Simulation summary

Rb2PdCrS4 (Fddd) was studied in r2SCAN+rVV10, where its formation energy from the elements equals -0.94 eV/atom.

Within r2SCAN meta-GGA, Cs2BaP4O12 (I-4) is found to have a m_e* in the ab plane of 0.53 mₑ and a m_e* along c of 0.56 mₑ.

NiPtCuAl (F-43m, No. 216) was studied in r2SCAN meta-GGA, where its density of electronic states at ε_F equals 0.48 per eV per atom.

Within r2SCAN+rVV10, MgGeS3 (C2/m, No. 12) is found to have a conduction-band mass along the layers of 0.27 mₑ, an electron DOS effective mass of 0.67 mₑ, an effective density of states in the conduction band at 300 K of 1.4e+19 cm^-3, a CB1–CB2 separation of 0.39 eV, an effective mass of a hole (m*_h) of 1.4 mₑ and a hole mass m_h along the layers of 2.0 mₑ.

AlGe (Imm2, No. 44) was studied in r2SCAN meta-GGA, where its main component V_zz of the EFG tensor at Al equals 2.35 ×10²¹ V/m², its asymmetry parameter of the electric field gradient at Al equals 0.27, its magnitude of the Al quadrupole coupling constant equals 8.33 MHz, its highest nuclear quadrupole resonance frequency of aluminum equals 2.47 MHz, its main component V_zz of the EFG tensor at Ge equals 16.7 ×10²¹ V/m² and its asymmetry parameter of the electric field gradient at Ge equals 0.29.

Within r2SCAN meta-GGA, Hf3FeNi2 (Cmmm, No. 65) is found to have a site-averaged Fe spin moment (incl. induced contributions) of 1.4 μB.

Within r2SCAN meta-GGA, Ba3In2Sn3 (Cmcm, No. 63) is found to have a Sn 5s PDOS per atom integrated over occupied states of 1.6, a centroid of the occupied Sn 5s PDOS (E_F = 0) of -7.11 eV, a Sn 5p PDOS per atom integrated over occupied states of 3.3 and a centroid of the occupied Sn 5p PDOS (E_F = 0) of -2.02 eV.

Sr2MgP2 (Ibam, No. 72) was studied in r2SCAN+rVV10, where its cell volume per atom equals 26.3 Å³/atom.

Within r2SCAN meta-GGA, TmNiSn (Pnma, No. 62) is found to have a K_0 of 103 GPa.

Within r2SCAN meta-GGA, diruthenium phosphide (Pnma, No. 62) is found to have a L* of 81, a color coordinate a* of 0.00, a CIELAB b* of 3 and a CIELAB chroma C* of 3.

Within r2SCAN meta-GGA, EuIr2Ga8 (Pbam, No. 55) is found to have a Eu 5d PDOS per atom integrated over occupied states of 1.9, a centroid of the occupied Eu 5d PDOS (E_F = 0) of -3.79 eV, a Eu 4f PDOS per atom integrated over occupied states of 6.9, a centroid of the occupied Eu 4f PDOS (E_F = 0) of -0.53 eV, an Ir 5d PDOS per atom integrated over occupied states of 8.0 and a centroid of the occupied Ir 5d PDOS (E_F = 0) of -3.72 eV.

Zr4TaGa3 (I4/mcm, No. 140) was studied in r2SCAN meta-GGA, where its total DOS at the Fermi energy calculated with SOC equals 0.66 per eV per atom.

MgPtZn3 (Cmcm, No. 63) was studied in r2SCAN meta-GGA, where its total DOS at the Fermi energy calculated with SOC equals 0.29 per eV per atom and its SOC-corrected cohesive energy equals 2.60 eV/atom.

Within r2SCAN meta-GGA, Mg2ScTaN4 (P2/m, No. 10) is found to have an electron effective mass along b of 0.23 mₑ, an effective mass m_n* for electrons 2° away from [101] of 0.33 mₑ and an effective mass m_n* for electrons 2° away from [10−1] of 1.5 mₑ.

TlAg2VCl6 (P1, No. 1) was studied in r2SCAN+U+rVV10, where its electron effective mass equals 3.80 mₑ.

Within r2SCAN+rVV10, Ac2GeBr2 (R-3m, No. 166) is found to have an energy above the convex hull of 6 meV atom⁻¹, a crystal binding energy relative to isolated atoms of 4.65 eV/atom, a mass density of 6.21 g/cm³ and a formation energy per atom including spin-orbit coupling of -1.699 eV/atom.

Within r2SCAN meta-GGA, Zr5TaC6 (C2/m, No. 12) is found to have a total DOS at the Fermi energy calculated with SOC of 0.17 per eV per atom and a SOC-corrected cohesive energy of 7.74 eV/atom.

Sb2SeS2 (R-3m) was studied in r2SCAN+rVV10, where its K_0 equals 36 GPa.

Within r2SCAN meta-GGA, SrCaBiCmO6 (P-1) is found to have a m_h* at 4° from [110] of 5.4 mₑ and a m_h* at 6° from [1−10] of 8.9 mₑ.

Within r2SCAN+rVV10, Na5AuSb2 (R-3m, No. 166) is found to have a shortest Au–Sb distance of 2.62 Å, a shortest Na–Sb distance of 3.07 Å, a shortest Na–Au distance of 3.23 Å and a shortest Na–Na distance of 3.34 Å.

Within r2SCAN shifted to the HSE06 gap, Ba5(O2)(PO4)3 (P6_3/m, No. 176) is found to have a refractive index at 589 nm (E ⊥ c) of 1.68 and a refractive index n_c at 589 nm of 1.73.

Fr2NaSbCl6 (Fm-3m, No. 225) was studied in r2SCAN+rVV10, where its electron DOS effective mass equals 1.6 mₑ, its effective density of states in the conduction band at 300 K equals 5.2e+19 cm^-3, its CB1–CB2 separation equals 0.70 eV, its effective mass of a hole (m*_h) equals 2.5 mₑ, its hole DOS mass m_dh equals 8.3 mₑ and its effective valence band density of states (300 K) equals 6e+20 cm^-3.

HfZrNi4Al2 (P-6m2, No. 187) was studied in r2SCAN meta-GGA, where its wavelength at the reflectance minimum equals 630 nm and its reflectance at the dip equals 41 %.

C14H14CuN2O6 (P-1, No. 2) was studied in HSE06 hybrid DFT, where its calculated band gap equals 3.86 eV.